First-principles data

tetragonal MgNiF4 (space group I41md, #109) | r2SCAN+U | per-axis rms displacement of Mg atoms from equilibrium at 298 K: 0.077 Å | per-axis rms displacement of Ni atoms from equilibrium at 298 K: 0.071 Å | per-axis rms displacement of F atoms from equilibrium at 298 K: 0.093 Å